According to a test of r2SCAN's magnetic order (no splitting calculated), BaSr2RuO6 in P2_1 has an average altermagnetic splitting ⟨ΔE⟩ from HSE06 of 0.000 eV.

At the a study of an altermagnet's splitting in HSE06 (with r2SCAN+rVV10's k-mesh correction) level, CuFeO(AsO4) in C2/c shows an average altermagnetic splitting ⟨ΔE⟩ from HSE06 of 0.093 eV.

At the a test of r2SCAN's magnetic order (no splitting calculated) level, Na2CrO3 in Cmc2_1 shows an average altermagnetic splitting ⟨ΔE⟩ from HSE06 of 0.000 eV.

According to a study of an altermagnet's splitting in HSE06 (with r2SCAN's k-mesh correction), AgF2 (silver difluoride) in Pna2_1 has an average altermagnetic splitting ⟨ΔE⟩ from HSE06 of 0.017 eV.

According to a study of an altermagnet's splitting in HSE06 (with r2SCAN+U's k-mesh correction), Fe2ClF5 in Imm2 has an average altermagnetic splitting ⟨ΔE⟩ from HSE06 of 0.081 eV.

According to a study of an altermagnet's splitting in HSE06 (with r2SCAN's k-mesh correction), Cu3PtO4 in P2/c (remark: from a coarse k-mesh) has an average altermagnetic splitting ⟨ΔE⟩ from HSE06 of 0.043 eV.

At the a test of r2SCAN+U's magnetic order (no splitting calculated) level, Mn2TeO6 in P4_2/mnm shows an average altermagnetic splitting ⟨ΔE⟩ from HSE06 of 0.000 eV.

At the a test of r2SCAN+U's magnetic order (no splitting calculated) level, RbVF4 in P4/mbm shows an average altermagnetic splitting ⟨ΔE⟩ from HSE06 of 0.000 eV.

According to a test of r2SCAN's magnetic order (no splitting calculated), Ba2NiH5 in I4mm has an average altermagnetic splitting ⟨ΔE⟩ from HSE06 of 0.000 eV.

According to a study of an altermagnet's splitting in HSE06 (with r2SCAN's k-mesh correction), SrMgMn2Ge2 in P4/nmm (remark: from a coarse k-mesh) has an average altermagnetic splitting ⟨ΔE⟩ from HSE06 of 0.101 eV.

At the a study of an altermagnet's splitting in HSE06 (with r2SCAN+U's k-mesh correction) level, CuFeVO5 in C2/c (remark: from a coarse k-mesh) shows an average altermagnetic splitting ⟨ΔE⟩ from HSE06 of 0.073 eV.

According to a study of an altermagnet's splitting in HSE06 (with r2SCAN's k-mesh correction), NaMn2SbTe in I4mm has an average altermagnetic splitting ⟨ΔE⟩ from HSE06 of 0.197 eV.